Simulation summary

r2SCAN meta-GGA run on Nb₅Rh₄Ir (space group #123) finished: R at λ = 450 nm = 62 %, R at λ = 550 nm = 62 %, R at λ = 633 nm = 59 %, R at λ = 650 nm = 58 %